r2SCANh gives LiRhS2 [R-3m] (remark: the crystal is unstable) a ΔE_rxn for hydrolytic decomposition yielding H2S of -0.12 eV per H₂O. r2SCANh gives Li3SbS4 [Pmn21, no. 31] a ΔE_rxn for hydrolytic decomposition yielding H2S of 0.00 eV per H₂O.